Calculated properties

At the HISS level, a (001)-oriented surface of MnPt2Zn8 (Immm) (10.5 Å slab) (remark: not the ground state) shows a net magnetic moment μ of 0.34 Bohr magnetons per atom.
According to HISS, a (100)-oriented surface of Rb2MnHgCl6 (Fm-3m) (10.8 Å slab) (remark: not the ground state) has a net magnetic moment μ of 0.50 Bohr magnetons per atom.
According to HSE06, Ba2CaRuFe2O9 (P-3m1) has a net magnetic moment μ of 0.80 Bohr magnetons per atom.
At the r2SCAN level, ordered CuFeCoSn1.5Ge0.5 (Pmm2) shows a net magnetic moment μ of 0.44 Bohr magnetons per atom.
According to PBEsol, a thin film exposing the (100) face of FeCo4Ge (ca. 15 Å thick, in the ordered crystal's own setting, outermost Co sites occupied by Ir) has a net magnetic moment μ of 1.06 Bohr magnetons per atom.
According to PBEsol, Co4Pt6Ni2CuAu3 (P1) has a net magnetic moment μ of 0.63 Bohr magnetons per atom.
According to PBEsol, Cu2NiSiO5 (C2/m) (remark: doubtful: a reported test of magnetic order or of stability may not show what is said of it) has a net magnetic moment μ of 0.23 Bohr magnetons per atom.
At the r2SCAN+rVV10 level, the (10-11) surface of NaMnCl3 (R-3) (16.2 Å film) shows a net magnetic moment μ of 1.00 Bohr magnetons per atom.
At the r2SCAN level, a (11-20)-oriented surface of Pt2PdNi4 (R3m) (4.0 Å slab) shows a net magnetic moment μ of 0.76 Bohr magnetons per atom.
At the r2SCAN level, a (100)-oriented surface of Na3CoO2 (P42/mnm) (9.3 Å slab) shows a net magnetic moment μ of 0.33 Bohr magnetons per atom.
At the r2SCAN+D3(BJ) level, a freestanding sheet of vanadium(IV) oxybromide (Immm) (2 monolayers) shows a net magnetic moment μ of 0.25 Bohr magnetons per atom.
At the r2SCAN+rVV10 level, a (100)-oriented surface of CrIr (Cmmm) (11.4 Å slab) (remark: doubtful: the run may have ended in a false, metastable or unconverged electronic or spin state) shows a net magnetic moment μ of 1.26 Bohr magnetons per atom.
At the PBEsol level, CmCdO2 (P4/mmm) shows a net magnetic moment μ of 1.69 Bohr magnetons per atom.
According to HISS, CuMnBiSe3 (P21/m) (remark: not the ground state) has a net magnetic moment μ of 0.83 Bohr magnetons per atom.
According to PBEsol, the (010) surface of TaCo6Al5 (Cmmm) (6.1 Å film) has a net magnetic moment μ of 0.00 Bohr magnetons per atom.
According to rVV10, Mg2MnBr6 (P-31m) has a net magnetic moment μ of 0.56 Bohr magnetons per atom.
According to PBEsol, GdRhSi (Pnma) has a net magnetic moment μ of 2.38 Bohr magnetons per atom.
According to r2SCAN+rVV10, the (110) surface of Ti2CoZn (P4/mmm) (10.6 Å film) has a net magnetic moment μ of 0.22 Bohr magnetons per atom.
At the r2SCAN level, a (010)-oriented surface of dicalcium manganate (Pbam) (4.6 Å slab) shows a net magnetic moment μ of 0.43 Bohr magnetons per atom.
At the LDA level, a (100)-oriented surface of CaCo2As2 (P4/nmm) (6.1 Å slab) shows a net magnetic moment μ of 0.00 Bohr magnetons per atom.
According to PBEsol, VCo8 (I4/mmm) (remark: doubtful) has a net magnetic moment μ of 1.06 Bohr magnetons per atom.
At the r2SCAN level, zircon-type thulium orthovanadate shows a net magnetic moment μ of 0.33 Bohr magnetons per atom.
At the HSE06 level, a (100)-oriented surface of Sc4Ru3Fe (I4/mmm) (6.7 Å slab) (remark: doubtful) shows a net magnetic moment μ of 0.58 Bohr magnetons per atom.
At the r2SCAN level, the (010) surface of MnFe2Co2 (Fmmm) (7.9 Å film) shows a net magnetic moment μ of 2.68 Bohr magnetons per atom.